{"formula": "monoclinic HfO2", "sg": "P21/c", "case": "Mg on Hf's site, net spin 1 μB at charge +1 and 0 μB at charge 0", "xc": "DFT (r2SCAN)", "remark": "the same atoms are lower as another defect; this method missed its lab check", "transition level above valence band (+1/0) [eV]": 0.17, "transition level below conduction band (+1/0) [eV]": 4.42}
{"formula": "4H-SiC", "sg": "P63mc", "case": "tungsten interstitial (W_i), net spin 0 μB at charge +4 and 1 μB at charge +3", "xc": "DD-r2SCAN", "remark": "an unsure charge correction", "transition level above valence band (+4/+3) [eV]": 0.20, "transition level below conduction band (+4/+3) [eV]": 3.30}